K2TiH6 (space group P-62m) / HSE06 (remark: without LO-TO splitting) / highest optical phonon frequency at Γ 1469 cm-1
monoclinic ordered MgLaAgSi$_{0.5}$Ge$_{1.5}$ (space group C2) / SevenNet-0 (machine-learned potential) / enthalpy of formation -0.58 eV/atom
HfTiSi4 (space group C2/m) / SG4 / enthalpy of formation -0.53 eV/atom
In6AlN7 (space group R3m) / PET-OMat-S (machine-learned potential) / bulk modulus 126 GPa